Computed values

1. methylated amorphous SiO2 as a model for SiOCH, with 2.8 Si–CH3 nm⁻² and 1.4 OH nm⁻², (benzene)(1,3-cyclohexadiene)ruthenium adsorbed, in-plane cell area 1.45 nm²: HSE06-D3(BJ)//r2SCAN+rVV10 (remark: not checked against measurements; one patch of a glass that a learned potential made; the slab may have a lower form) molecular adsorption energy, E(surface + molecule) − E(surface) − E(molecule) -0.90 eV